Task: estimate the DFT-LDA result for Sc$_{4}$SN$_{3}$ [Pm$\bar{3}$m, No. 221] (remark: doubtful: it includes the strain energy of another functional's geometry).
Answer: mixing enthalpy with respect to Fm$\bar{3}$m ScS and Fm$\bar{3}$m ScN 241.4 meV atom⁻¹

Q: What does GGA-PBEsol give for Sc$_{4}$S$_{3}$N [Pm$\bar{3}$m, No. 221] (remark: doubtful: the cell and its end members may not have kept one structure)?
A: The mixing enthalpy with respect to Fm$\bar{3}$m ScS and Fm$\bar{3}$m ScN is 200.8 meV atom⁻¹.

Q: What does rSCAN give for Sc$_{2}$SN [P4/mmm, No. 123] (remark: doubtful: it includes the strain energy of another functional's geometry)?
A: The mixing enthalpy with respect to Fm$\bar{3}$m ScS and Fm$\bar{3}$m ScN is 321.0 meV atom⁻¹.